Calculated properties

HSE06-D3(BJ)//r2SCAN+rVV10 predicts that the etch step (*O)3Si(OH) + HF(g) → (*O)2SiF(OH) + *OH (HF breaking the Si-O back bond, with a neighbouring group of the surface as the proton's relay) on amorphous SiO2 with a surface concentration of 1.4 free –OH sites/nm² (scission of the 1.64 Å bond at the Si with starting Si-O bonds of 1.62, 1.64, 1.64 and 1.66 Å, in-plane cell area 1.45 nm²) (remark: one patch of a glass that a learned potential made; one site of one small amorphous model; other bonds change too; the product has a lower form; the surface is metastable, as it has a lower form) has a theoretical thin-slab band gap including surface states with the products adsorbed of 6.76 eV.
HSE06-D3(BJ)//r2SCAN+rVV10 gives the reaction Si-H* + AlMe2Cl → Si-AlMeCl* + CH4 (ligand exchange on a hydrogen-ended surface) on hydrogen-passivated Si(100)-2×1 surface with one H bonded to each dimer Si atom (lateral cell size 1.18 nm²) (remark: its k-points omit Γ, so the gap may be too wide) a theoretical band gap of the thin slab before the reaction step (surface states included) of 2.12 eV, a position of the slab's highest filled level on the vacuum scale prior to the reaction step of -5.50 eV, a pre-reaction slab LUMO (vs. vacuum) of -3.38 eV, a theoretical thin-slab band gap including surface states at the transition state of 2.13 eV, a theoretical electronic gap of the thin slab model with its surface states following the reaction and release of any volatile product of 2.13 eV and an ε_HOMO of the product slab relative to the vacuum level after removal of any volatile product of -5.46 eV.
HSE06-D3(BJ)//r2SCAN+rVV10 gives the etch step (*N)2(*NH)SiH + HCl(g) → (*N)2(*NH)SiCl + H2(g) (HCl replacing H) on β-Si3N4(0001) with NH2 and NH coverages of 6.0 and 6.0 nm⁻² (1.50 nm² slab model) a theoretical initial thin-slab band gap including surface states of 4.23 eV, a vacuum-referenced highest occupied eigenvalue of the slab prior to the step of -4.96 eV, an E_LUMO (slab, before reaction, vs. vacuum) of -0.73 eV, a theoretical band gap of the thin slab at the transition state, including surface states of 4.64 eV, a theoretical gap between the highest occupied and lowest unoccupied levels of the thin slab, surface states included, after the step and loss of any gaseous product of 4.36 eV and a position of the slab's highest occupied electronic level after the step and loss of any gaseous product (vacuum level set to zero) of -5.13 eV.